Calculated properties

According to G0W0 from PBEsol, KNb<sub>2</sub>S<sub>4</sub> (space group Imm2, no. 44) (start: PBEsol) has a quasiparticle weight Z at the Fermi level by G0W0 from PBEsol of 0.6, a narrowing of the bands at the Fermi level by G0W0 from PBEsol of -6 % and an occupied bandwidth by G0W0 from PBEsol of 0.59 eV.
At the G0W0 from PBEsol level, Ba<sub>2</sub>TaO<sub>4</sub> (space group I4/mmm, no. 139) (start: PBEsol) shows a quasiparticle weight Z at the Fermi level by G0W0 from PBEsol of 0.625, a narrowing of the bands at the Fermi level by G0W0 from PBEsol of 2 % and an occupied bandwidth by G0W0 from PBEsol of 1.31 eV.
At the G0W0 from PBEsol level, 3R-tantalum(IV) sulfide (space group R3m, no. 160) (start: PBEsol) shows a quasiparticle weight Z at the Fermi level by G0W0 from PBEsol of 0.639, a narrowing of the bands at the Fermi level by G0W0 from PBEsol of -23 % and an occupied bandwidth by G0W0 from PBEsol of 6.41 eV.
According to G0W0 from PBEsol, KBaBi<sub>2</sub>O<sub>6</sub> (space group I-42m, no. 121) (start: PBEsol) has a quasiparticle weight Z at the Fermi level by G0W0 from PBEsol of 0.66, a narrowing of the bands at the Fermi level by G0W0 from PBEsol of -32 % and an occupied bandwidth by G0W0 from PBEsol of 13.94 eV.
At the G0W0 from PBEsol level, Li<sub>2</sub>Ca<sub>2</sub>Cu<sub>15</sub> (space group R-3m, no. 166) (start: PBEsol) shows a quasiparticle weight Z at the Fermi level by G0W0 from PBEsol of 0.7, a narrowing of the bands at the Fermi level by G0W0 from PBEsol of -2 % and an occupied bandwidth by G0W0 from PBEsol of 8.52 eV.
At the G0W0 from PBEsol level, Tl<sub>5</sub>Cd<sub>2</sub>Te<sub>5</sub> (space group C2/m, no. 12) (start: PBEsol) shows a quasiparticle weight Z at the Fermi level by G0W0 from PBEsol of 0.693, a narrowing of the bands at the Fermi level by G0W0 from PBEsol of -9 % and an occupied bandwidth by G0W0 from PBEsol of 6.65 eV.